Simulation summary

| Compound | Symmetry | Case | Method | Remark | Nearest-neighbour distance d_NN of Pb (neighbour: O), charge +2 [Å] | off-center displacement of Pb (charge state +2) [Å] | Nearest-neighbour distance d_NN of Pb (neighbour: O), charge 0 [Å] | off-center displacement of Pb (charge state 0) [Å] | Nearest-neighbour distance d_NN of Pb (neighbour: O), charge -2 [Å] | off-center displacement of Pb (charge state -2) [Å] |
|---|---|---|---|---|---|---|---|---|---|---|
| HfZrO4 | P2_1 | Pb-for-Zr substitution (PbZr), ordered alloy | DD-RSH-CAM | this charge state isn't settled | 2.05 | 0.15 | 2.07 | 0.05 | 2.25 | 0.12 |